Calculations on the recoil ejection of Mo from the surface of clean Mo(110) + 7.2 H/nm² (outward kick perpendicular to the surface on the Mo atom (10 Mo-Mo plus 2 Mo-H surface bonds, 1.11 Å below the top atom), 0.84 nm² supercell at 0 K, one trajectory after 8.211 eV recoil) with r²SCAN molecular dynamics yield a local magnetic moment in the atomic spheres of the Mo at 13.99 fs of 0.00 μ_B, a local magnetic moment in the atomic spheres of the Mo at 27.19 fs of 2.13 μ_B, a local magnetic moment in the atomic spheres of the Mo at 42.59 fs of 2.94 μ_B, a local magnetic moment in the atomic spheres of the Mo at 60.19 fs of 3.69 μ_B, a local magnetic moment in the atomic spheres of the Mo at 79.99 fs of 4.03 μ_B and a local magnetic moment in the atomic spheres of the Mo at 106.39 fs of 4.30 μ_B.